Formula & Symmetry & Case & Functional & Remark & Result \\
\hline
monoclinic Ge2BiIn3Te8 & #6 & - & PET-OMAD-S (machine-learned potential) & doubtful: it relaxed to a cell whose proportions differ from the given one's by over 8% & heat of formation -0.08 eV/atom \\
pre-perovskite PbTiO3 & #87 & biaxially strained by +3.6% in the (001) plane & DFT (r2SCAN) & - & ΔE vs. the undeformed cell 9.097 meV/atom; mean in-plane normal stress in the tension-positive convention 2.832 GPa \\